Computed values

Crystal, Case, Method, Remark, Result
O-site N with added F close to the a-HfO2/a-In2O3 interface, at a depth of 0.6 Å in amorphous In2O3 from interface 1, HISS, one site in one model; includes a wider rearrangement of the stack; the defect moves or rebonds away from this site; an unsure charge correction; its depth differs with its charge; not checked against measurements, "F binding energy at fixed charge state q = +4 (free-atom reference, positive = bound) 4.71 eV; F binding energy at fixed charge state q = +3 (free-atom reference, positive = bound) 4.65 eV"
α-cristobalite SiO2(101) with 2.4 OSiMe3 and 2.4 OH per nm², "C atom (in C4H8O; bonded to 2 H and 2 C; one of 2 alike) of reacted butanal (turned into C5H11O (with CH3 from the slab, on Si)), coverage 0.61 per nm²", PBEsol ΔSCF on r²SCAN+rVV10 geometries, not checked against measurements; one of several forms of this termination; other products may be lower, "core-level C 1s binding-energy shift (relative to C bonded to 2 H and 2 C in gaseous butanal, a mean over 2 such atoms) -1.37 eV"